Formula  Case  Functional  Remark  Result
bond cleavage in Ta(CH3O)3(NH2)* yielding Ta(CH3O)3(NH)* + H* on ε-TaN(10-11) terminated by N atoms  -  r²SCAN+rVV10//rev-vdW-DF2  this method puts whole depositions too far uphill  reaction energy with each species adsorbed separately -0.90 eV
gaseous TaEtCl3⁺  rearranged, cation of: trichloro(ethyl)tantalum  ωB97M-V//ωB97X-D3(BJ)  -  multiplicity of the most stable spin state 1
a free-standing (100) film of 3 cation layers cut from anatase (I41/amd) TiO2  bare  HSE06 on r²SCAN+rVV10 geometries  not checked against measurements; it may have no barrier to the lower form; only metastable; the k-mesh can miss a band edge  VBM depth below the mean vacuum level of the two faces 7.97 eV; E_vac − E_CBM averaged over both faces 4.12 eV; calculated energy gap (counting any surface states) 3.85 eV
SiO2 on Si3N4  Si atom (bonded to 3 N at 1.80 to 2.12 Å; 3.4 Å from the defect's centre; 6.3 Å into the amorphous Si3N4 from the interface) at an N vacancy (charge -2; spin moment 1 μB; 4.6 Å into the amorphous Si3N4 from the interface) in a stack  PBEsol ΔSCF on HSE06 geometries  atoms' shifts narrowly missed their lab check; one small model of the interface; the mean of any spin-split line; atoms move off their sites; the frozen core made Si's shifts 12% too large in test molecules  E_B(Si 2p, with defect) − E_B(Si 2p, same atom without defect) -2.40 eV